DFT results

According to LDA on r2SCAN+rVV10 geometries, a Pca2_1 HfO₂ (001) slab in vacuum (6 cation layers) (polar axis along c, uptake of 2 HCl per face per 26 Å² cell, face polarity as cut) (remark: not checked against measurements; the film left that phase as it relaxed, and what it became depends on the search; rough, as the bare film leaves this phase) has an energy change from the bare film (per HCl taken up, negative if favorable) of -1.853 eV.
According to PBEsol on r2SCAN+rVV10 geometries, an isolated slab with 2 metal-atom layers built from bulk P42/nmc Hf₀.₅Zr₀.₅O₂ in the (110) orientation (Miller indices referred to a 3.6 × 3.6 × 5.2 Å cell, alternating Hf and Zr planes, 2 O each replaced by 2 F per surface per 26 Å² cell) (remark: not checked against measurements; the film left that phase as it relaxed, and what it became depends on the search; the bare film was held to its symmetry) has an energy change from the bare film (per O replaced by 2 F, taking up HF and giving off H2O, negative if favorable) of -3.509 eV.
At the LDA on r2SCAN+rVV10 geometries level, a Pca2_1 ZrO₂ (001) slab in vacuum (6 cation layers) (polar axis along c, uptake of 1 H₂O per face per 27 Å² cell, face polarity as cut) (remark: the same calculation in r2SCAN+rVV10 missed its lab check; the film left that phase as it relaxed, and what it became depends on the search; rough, as the bare film leaves this phase) shows an energy change from the bare film (per H2O taken up, negative if favorable) of -2.471 eV.